At the r2SCAN+rVV10 level, C12H17IO3 in P21 shows an electron mass (along b) of 2.6 m_e, an electron mass (at 3° from a) of 4.8 m_e and an electron mass (at 3° from the normal to the ab plane) of 20 m_e.